Simulation summary

Formula; Symmetry; Theory; Formation enthalpy [eV atom⁻¹]
Hf₂TaS₄TeSe; Cm, no. 8; optB88-vdW; -1.29
MgCuP; P63/mmc; HSE06; -0.46